Simulation summary

With PBEsol, we obtain for GaLiPdTi in F-43m, No. 216 a lowest zone-centre optic mode frequency (negative when imaginary) of 186.3 1/cm, an ε∞ (isotropic average) of 23.17, an orientation-averaged phonon thermal conductivity at 300 K of 16.26 W m-1 K-1, a mean κ_lat of the monoisotopic crystal at T = 300 K of 17.21 W m-1 K-1, a n_avg (long-wavelength limit, mean over directions) of 4.814 and a birefringence Δn (ne − no) of 0.000.
With LDA, we obtain for rhombohedral boron nitride ((0001) in-plane biaxial strain of +1%) a lowest zone-centre optic mode frequency (negative when imaginary) of 730.0 1/cm.
Calculations on Bi2SnZn in I-42d, No. 122 with HISS yield a B0 of 43 GPa.
Calculations on GaNbZn2 in P4/mmm, No. 123 with rMS-RPBEl yield an E_f of -0.30 eV per atom.
With PBEsol, we obtain for OsV4W in Cmmm, No. 65 a volume of 13.4 Å³/atom.
With LDA, we obtain for sulfur(VI) fluoride in Im-3m, No. 229 (under an applied pressure of 8 GPa) (remark: without LO-TO splitting) a top zone-centre optical mode of 915 1/cm.
With PBEsol, we obtain for tetragonal hafnium(IV) oxide (under an applied pressure of 7.5 GPa) a calculated direct gap Eg,dir of 4.683 eV. In experiments on HfO2 (phase not stated) at ambient pressure, the smallest direct gap is 5.9 eV.
Calculations on AgAl6Sr in P4/mmm, No. 123 with PET-OMat-S (machine-learned potential) yield an elastic constant C44 of 26.30 GPa, a Voigt-Reuss-Hill Poisson ratio ν_VRH of 0.310, a polycrystalline longitudinal elastic wave velocity vl of 5.115 km s⁻¹, a polycrystalline transverse sound velocity of 2.684 km s⁻¹ and an elastic-constant Debye temperature TD of 323.9 K.
Calculations on Al2IrPt in Cmme, No. 67 with PET-OMAD-S (machine-learned potential) yield a B0 of 199 GPa.
With r2SCAN, we obtain for InB2N2P in I-4m2 a B0 of 191 GPa.
Calculations on LiRhSiZr in F-43m, No. 216 with PBEsol yield a conduction-band effective mass of 0.45 m_e.
With r2SCAN, we obtain for AuPd in C2/m, No. 12 a N(E) within ~0.2 eV of EF of 0.713 states/eV per atom and a mean Fermi velocity ⟨vF⟩ of 3.854 10⁵ m/s.